First-principles data

tetragonal In5BrCl4 (space group I4/m) was studied in r2SCAN+rVV10, where its principal EFG component V_zz at the Br site equals -2.38 ×10²¹ V/m², its bromine electric field gradient (EFG) asymmetry parameter equals 0.00, its modulus of the bromine nuclear quadrupole coupling e²Qq/h equals 17.8 MHz, its frequency of the uppermost Br NQR line equals 8.89 MHz, its principal EFG component V_zz at the Cl site equals -2.19 ×10²¹ V/m² and its chlorine electric field gradient (EFG) asymmetry parameter equals 0.87.

Within r2SCAN+rVV10, trigonal CdZrBr6 (space group P-31c) is found to have a principal EFG component V_zz at the Cd site of 0.50 ×10²¹ V/m², a cadmium electric field gradient (EFG) asymmetry parameter of 0.00, a principal EFG component V_zz at the Zr site of -0.54 ×10²¹ V/m², a zirconium electric field gradient (EFG) asymmetry parameter of 0.00, a modulus of the zirconium nuclear quadrupole coupling e²Qq/h of 2.30 MHz and a frequency of the uppermost Zr NQR line of 0.691 MHz.

trigonal Cu2FeGaO4 (space group P-3m1) was studied in r2SCAN+U, where its principal EFG component V_zz at the Ga site equals 3.35 ×10²¹ V/m², its gallium electric field gradient (EFG) asymmetry parameter equals 0.03, its modulus of the gallium nuclear quadrupole coupling e²Qq/h equals 13.8 MHz and its frequency of the uppermost Ga NQR line equals 6.92 MHz.

Within r²SCAN, hexagonal RbLiBeF4 (space group P6_3) is found to have a principal EFG component V_zz at the Rb site of -2.81 ×10²¹ V/m², a rubidium electric field gradient (EFG) asymmetry parameter of 0.00, a modulus of the rubidium nuclear quadrupole coupling e²Qq/h of 9.08 MHz, a frequency of the uppermost Rb NQR line of 4.54 MHz, a principal EFG component V_zz at the Li site of 0.044 ×10²¹ V/m² and a lithium electric field gradient (EFG) asymmetry parameter of 0.00.